Calculated properties

Within HSE06 on r²SCAN geometries, an O atom (bonded to 3 Ga and 1 Zn at 1.85 to 2.18 Å) in amorphous InGaZnO4 cooled from the melt at 3 K/ps (defect-free quenched configuration #8) (remark: such values missed their lab check; a learned potential made the glass) is found to have a C_Q(¹⁷O) of -2.50 MHz.